Computed values

Q: What does DFT (PBE) give for the CuRuTiHf (110) surface in P4mm (8.8 Å thick layer) (remark: doubtful: it includes the strain energy of another functional's geometry)?
A: The surface energy is 1.76 J/m^2.

Task: estimate the DFT (PBEsol) result for the CdAg2 (001) surface in Immm (13.5 Å thick layer) (remark: doubtful: it includes the strain energy of another functional's geometry).
Answer: surface energy 1.10 J/m^2

Q: What does DFT (PBE) give for a neutral N vacancy defect (Vac_N) (next to 3 Ge and 1 Mg) in MgGeN2 in R3m (28-atom supercell, referenced to the pure elements) (remark: doubtful: it includes the strain energy of another functional's geometry)?
A: The formation enthalpy is 2.42 eV.

Task: estimate the DFT-LDA result for Ga2AsI in Cm (remark: doubtful: it includes the strain energy of another functional's geometry).
Answer: formation enthalpy -0.27 eV atom⁻¹

Task: estimate the HSE06@PBE result for Al3In2P2As3 in Cm.
Answer: calculated band-gap energy 1.79 eV

Q: What does DFT (PBE) give for AlZr2Sb in Pmn21?
A: The V/N is 21.5 Å³ per atom.

Task: estimate the DFT (PBE) result for eta-Sn4Au in Ccce (remark: doubtful).
Answer: DOS near EF (about ±0.2 eV) 0.479 states/eV per atom

Q: What does PBE+D3(BJ) give for CuAl in R-3m (remark: doubtful: the k-mesh, or the interpolation on it, may be too coarse)?
A: The DOS near EF (about ±0.4 eV) is 0.317 states/eV per atom.

Task: estimate the DFT (PBEsol) result for a Cr-on-Ge substitution (Cr_Ge) (4-fold site) in ordered Sn1.5Ge1.5N4 in R-3m (site fraction 1/6).
Answer: maximum spin magnetic moment on a single atom 1.753 Bohr magnetons

Q: What does DFT (PBEsol) give for the ordered Ge0.5Sn0.5O2 (010) surface in Cmmm (13.1 Å thick layer)?
A: The calculated band-gap energy is 0.97 eV.

Q: What does DFT (PBEsol) give for the B2 InPd (110) surface (13.8 Å thick layer)?
A: The work function Φ is 4.62 eV.

Q: What does LDA (VWN) give for the (111) surface of LaBi3 in Pm-3m (5.8 Å film)?
A: The calculated band-gap energy is 0.00 eV.